First-principles data

## reaction Ru(MeCp)2(g) + 31 O3(g) → Ru(s) + 12 CO2(g) + 31 O2(g) + 7 H2O(g)
CCSD(T) with measured sublimation enthalpies results
ΔH_298K for the reaction: -114.44 eV

## Te-substituted InAs (F-43m, As-site dopant fraction 6.25%, dopant concentration 1.1×10²¹ cm⁻³), neutral dopants in a periodic supercell, lattice constants fixed at the undoped r2SCAN+rVV10 values, without SOC
LAK on r²SCAN geometries results
remark: not checked against measurements
theoretical bandgap of the undoped material: 0.589 eV

## bixbyite In2O3 [Ia-3], F on O's site next to interstitial F, charge 0, atom: F with 3 In at 2.16 to 2.37 Å, 1 F at 2.38 Å and 4 O at 2.45 to 2.70 Å, part of the defect
r²SCAN results
QTAIM atomic charge of F in the ground state: -0.80 e

## gas-phase reaction BMe(OMe)2 → B(OMe)2 + Me
a collision-limit estimate on r²SCAN-D4//PBE0-D3(BJ) results
remark: not checked against measurements
upper-bound log10 k(p→∞) at 200 °C, with k in s⁻¹: -26.9
upper-bound log10 k(p→∞) at 300 °C, with k in s⁻¹: -19.0
upper-bound log10 k(p→∞) at 400 °C, with k in s⁻¹: -13.4

## tetragonal (P42/nmc) HfO2 with Lu on 3.12% of the cation sites and Nb on 3.12% of the cation sites, stress-free, one quasi-random Hf30LuNbO64 cell
HSE06 on r²SCAN+rVV10 geometries results
remark: not checked against measurements
theoretical energy gap (counting any defect levels): 5.0 eV

## non-crystalline Al2SiO5, one triplet O2 molecule, bottleneck of one simulation box, ring composition Al3Si4O7, nearest atom of the unperturbed glass 1.56 Å from the center, minimum guest–host separation r(O···O) = 2.28 Å
r²SCAN on r²SCAN+rVV10 geometries results
remark: not checked against measurements; a learned potential made the glass; bonds of the glass change; the search can miss sites where the gas takes an electron or reacts
activation energy of permeability (peak of the lowest-barrier path across the glass, gas-phase reference): 2.75 eV

## single N atom inserted into amorphous Ta36Si14N50, in one cell, at the most stable site, with nearby atoms Si 1.72, Ta 2.01, Ta 2.08, Ta 2.21 Å away
r²SCAN results
remark: a learned potential made the glass
partial charge on nitrogen from Bader analysis: -1.87 e
approximate partial volume of N: 10.9 Å^3
displacement of the most displaced host atom (Si): 0.40 Å

## Gd,Ta-codoped polar orthorhombic HfO2 (Pca2₁) with 3.12% Gd and 3.12% Ta on the cation sites, zero stress, one Hf30GdTaO64 special quasirandom structure (SQS)
GGA-PBEsol results
remark: not checked against measurements
bulk modulus K (VRH): 217 GPa
Hill average of the shear modulus, μH: 111 GPa

## isolated neutral Ar–Ga atom pair, lowest-energy spin-unrestricted solution found
scalar-relativistic r²SCAN results
difference between the numbers of majority- and minority-spin electrons at 0.2 Å: 3
difference between the numbers of majority- and minority-spin electrons at 0.25 Å: 1
difference between the numbers of majority- and minority-spin electrons at 0.3 Å: 1
difference between the numbers of majority- and minority-spin electrons at 0.35 Å: 1
difference between the numbers of majority- and minority-spin electrons at 0.4 Å: 1
difference between the numbers of majority- and minority-spin electrons at 0.45 Å: 1

## Si dangling bond (backed by three O) near the interface of nitrided SiO2 on Si0.75Ge0.25(110) strained to Si, 6.1 Å into the amorphous SiO2 from interface 1, total charge 0, reaction: Si• + H2 → Si-H + H
HSE06 + transition-state theory with a kT/h prefactor results
remark: one path at one site in one model; this method missed its lab check
log10 of the zero-point-energy-corrected forward reaction frequency in Hz (s⁻¹) at 125 °C: 8.6
log10 of the zero-point-energy-corrected forward reaction frequency in Hz (s⁻¹) at 400 °C: 10.6

## In3AlAs4 [P-43m], interstitial O, an ordered alloy
DD-RSH-CAM results
closest oxygen–aluminum distance, charge state 0: 1.69 Å

## an O vacancy holding two H in amorphous In-Zn oxide (In:Zn = 1:3), mean over sites
HSE results
remark: a learned potential made the glass; not checked against measurements; the RPA puts such levels lower in energy
charge-state transition level (+2/0) under the CBM: -0.80 eV
(+2/0) charge transition level below the conduction band minimum, after any downhill hop in each charge state: -0.73 eV

## third intermediate in the aqueous cleavage of the Ta-O bond of TaO(OH)2-OTaO(OH)2 (a cluster model of Ta2O5) by H2O2 (keeping its O-O bond), 3 further explicit waters, etchant at 1 mol/L, a path on which the metal first binds the new group; at this point: with the bond whole and a new group other than water on the metal
ωB97M-V/SMD//B3LYP-D4 results
Wiberg bond order between the central Ta and the leaving O: 0.74
IAO charge on the central Ta atom: 2.00 e
IAO atomic charge on the departing O atom: -0.81 e

## wurtzite ZnO [#186], substitutional Ga impurity at the Zn site adjacent to a Zn vacancy defect, minimum-energy geometry along the jump path
GGA-PBEsol results
remark: a rival form or path lies close; not checked against measurements
lowest eigenvalue of the elastic dipole tensor in charge state -1, with the Fermi level at the VBM (positive for lattice expansion): -1.3 eV
intermediate principal value of the elastic dipole tensor (positive = expansive) for charge state -1, Fermi level at the VBM: -0.8 eV
P_max(q = -1, EF = E_VBM), largest eigenvalue of the elastic dipole tensor (positive = expansion): -0.1 eV

## CH2C(O)CHC(C)O adsorbed on Mo(321)
optB88-vdW//rev-vdW-DF2 results
remark: the same calculation in rev-vdW-DF2 missed its lab check
formation energy taking CH4(g), H2O(g) and H2(g) as reference states: 2.60 eV

## zinc blende AlN with Yb on 4.17% of the cation sites, stress-free, one quasi-random Al46Yb2N48 cell
r²SCAN+rVV10 results
remark: not checked against measurements
a-axis lattice parameter: 4.398 Å

## a-Si:H with C_H = 10 at.% (simulation cell: H12Si108), reaction Si-H + H2O → Si-OH + H2 of one molecule with one Si-H bond, mean value for 3 representative bonds
r²SCAN+rVV10 results
remark: barely checked against measurements; a learned potential made the glass; some cells of the glass have a lower form; probably about 0.2 eV too low, to judge by coupled cluster on molecules
barrier height ΔE‡ relative to the infinitely separated molecule and glass: 1.47 eV

## reaction Ir(CH2CHCHCH2)Cp(g) → Ir(s) + 9/2 C2H2(g) + H2(g)
CCSD(T) with measured sublimation enthalpies results
ΔH_298K for the reaction: 8.12 eV

## Co [#194], cleavage along a (0001) plane decorated with H interstitials, 1 H per 3 primitive in-plane unit cells (planar density 6.37 × 10¹⁴ cm⁻²), electrically neutral cell, fracture plane between layers initially 1.98 Å apart
GGA-PBEsol results
remark: not checked against measurements
change in unrelaxed cleavage energy per H atom with respect to the pristine crystal: -0.63 eV
maximum traction under rigid separation: 33.8 GPa
relative change in peak traction with respect to the pure crystal: -7.2 %

## In cluster with 4 atoms on Cu(100), no reaction with the surface
r²SCAN+rVV10 results
remark: this method missed its lab check
energy of the heaped or upright form less the flat-lying form: 0.87 eV

## Rh(211): C2H2* → 2 CH*
harmonic transition-state theory on rev-vdW-DF2 results
remark: this method missed its lab check on barriers; a much lower path may exist
log10 of the rate constant of the forward reaction in s⁻¹ at 200 °C: 0.7
log10 of the rate constant of the forward reaction in s⁻¹ at 300 °C: 2.9
log10 of the rate constant of the forward reaction in s⁻¹ at 400 °C: 4.4
log10 of the reverse reaction rate per site in s⁻¹ at unit coverages and 300 °C: -0.6
log10 of the reactive uptake coefficient per gas-surface collision at T = 300 °C: 0.0

## reaction RhF5* + AlH3F* → RhHF5* + AlH2F* on the Al/Rh-terminated RhAl(110) surface
rev-vdW-DF2 results
remark: this method puts whole depositions too far uphill; the surface itself rearranges
energy of reaction with all species adsorbed separately: 1.36 eV

## N2O on the bare Cu2O(111) surface, associative (non-dissociative) adsorption at 0.81 nm⁻²
ωB97M-V//r²SCAN+rVV10 results
remark: distant slab atoms move, so it may depend on the cell's size; the surface is metastable, as it has a lower form
adsorption energy, defined as E(adsorbate/surface) − E(surface) − E(free adsorbate): -0.66 eV

## atomic O adsorbed on amorphous SiO2 with 4.1 Si-CH3 per nm², adsorbate density 0.69 nm^-2
r²SCAN+rVV10 results
remark: one small patch, and a learned potential made the glass; at best metastable, as a reacted form is lower in r2SCAN+rVV10; a bond of the surface opens
net charge of the adsorbed species by Bader partitioning: -0.86 e
ΔE_vac on adsorption: 0.09 eV
absolute Hirshfeld spin moment of the adsorbate: 0.00 Bohr magnetons